* As_Ge on the film side of the a-Ti0.50(Si,Ge)0.50/Si0.5Ge0.5 interface (site 3, coordinated by 1 Ti and 3 Si, sample 7): HSE06 (unrelaxed) segregation energy with respect to a bulk site -0.95 eV, electron Schottky barrier shift ΔφBn -0.142 eV
* B for Si in plane 2 (site 2, with 1 Ti and 3 Si as neighbours) at a contact of amorphous Ti0.50Si0.50 on Si, sample 16: HSE06+SOC segregation energy with respect to a bulk site -0.72 eV, electron Schottky barrier shift ΔφBn 0.117 eV